Computed values

1. amorphous In-Ga-Zn oxide (In:Ga:Zn = 2:2:1), Ga atom (bonded to 4 O; to 5 O without the defect; 3.69 Å from the defect) at interstitial H (charge -1; as a hydroxyl; nearest metals Ga at 2.3 Å, In at 2.5 Å, In at 2.7 Å, In at 2.9 Å and Zn at 3.2 Å): LAK on r²SCAN geometries (remark: such values missed their lab check; a learned potential made the glass; metals trap two of the electrons, and in HSE06 such forms are almost never as stable as charge +1) C_Q (e²qQ/h) of ⁷¹Ga -17.4 MHz
2. amorphous indium gallium zinc oxide with an atomic ratio of In:Ga:Zn = 2:1:1, Zn atom (neighbours O at 2.01, 2.09, 2.11, 2.16, 2.19 and 2.22 Å; nearest metal In at 2.99 Å), defect-free, melt-quenched sample 2: LAK ΔSCF on r²SCAN geometries (remark: not checked against measurements; a learned potential made the glass) Zn 2p chemical shift in binding energy, referenced to the average of all Zn sites in the defect-free film -0.27 eV
3. 4-atom silver cluster supported on the bare (10-10) surface of wurtzite ZnO, non-reacted adsorption configuration: PBEsol (remark: the same calculation in r2SCAN+rVV10 missed its lab check) energy of the heaped or upright form less the flat-lying form 0.50 eV
4. isolated neutral B–Te diatomic system, lowest-energy state found, zero impact parameter, as a function of c.m. collision energy: scalar-relativistic MP2 (remark: not checked against measurements) r_min at 1000 eV 0.4066 Å, r_min at 3000 eV 0.2562 Å